| crystal | case | functional | remark | change in the barrier to electrons at the gate electrode (positive when the effective work function goes up) [eV] |
|---|---|---|---|---|
| O vacancy in a TiN(001)/amorphous HfO2/TiN(001) stack | interface #1, 2.0 Å from the electrode's outermost atomic layer, first shell of 2 Hf and 1 Ti, 8.6×10¹³/cm² | LAK | one site in one model; only its sign was checked against measurements | -0.02 |
| O on N's site in a stack of orthorhombic Hf0.5Zr0.5O2 between TiN(111) electrodes with 5.6 more O per nm² | in the electrode, 3.5 Å from interface 1, coordinated by 6 Ti, 6.3×10¹³ cm⁻² | LAK | one site in one model; the oxide holds a little charge at the Fermi level; only its sign was checked against measurements | -0.01 |
| Ti substituting for Zr in a TiN(001)/monoclinic ZrO2(010)/TiN(001) stack | interface #1, 2.0 Å from the electrode's outermost atomic layer, first shell of 1 N and 6 O, 9.2×10¹³/cm² | LAK | one site in one model; only its sign was checked against measurements | 0.29 |
| interstitial H in a stack of monoclinic HfO2(001) sandwiched between Ti3AlC(001) electrodes | located in the electrode at a distance of 4.1 Å from interface #1, areal concentration 7.5×10¹³ cm⁻² | PBEsol | one site in one model; the oxide holds a little charge at the Fermi level; only its sign was checked against measurements | 0.00 |
| Al on Mo's site in a stack of amorphous Al2O3 between Mo(110) electrodes | in the electrode's outer plane at interface 1, at a site bonded to 3 Al + 10 Mo, 8.9×10¹³ per cm² | PBEsol | one site in one model; only its sign was checked against measurements | -0.18 |